Within r2SCAN, Li₇Np₂N₆ [No. 65] is found to have a volume of 13.4 Å³/atom.

Li2Mg(CO3)2 [R-3] was studied in HSE06, where its volume equals 9.4 Å³/atom.

LiAsTeS [P1] was studied in r²SCAN+D4, where its volume equals 23.7 Å³/atom.

Within r²SCAN+rVV10, TlGeI₃ [No. 62] is found to have a volume of 35.9 Å³/atom.